Calculated properties

At the r2SCAN meta-GGA level, an O atom (bonded to 1 In, 1 Ga and 1 Zn; 2.66 Å from the defect) at interstitial H (charge -1; as a hydroxyl; nearest metals Zn at 2.4 Å, Ga at 2.5 Å, In at 2.6 Å, In at 2.7 Å and Zn at 3.0 Å) in a-InGaZnO4 (cooling rate 3 K/ps) (remark: not checked against measurements; a learned potential made the glass; it may ionize in a larger cell; metals trap two of the electrons, and in HSE06 such forms are almost never as stable as charge +1; includes a lasting rearrangement of the glass; without the cell's charged background, about 0.2 eV higher per unit of positive charge; with the core hole its sign may differ) shows an initial-state chemical shift of the O 1s binding energy from its mean in the defect-free film of 0.58 eV and an initial-state oxygen 1s core-electron binding energy minus that of the same atom without the defect of 0.31 eV.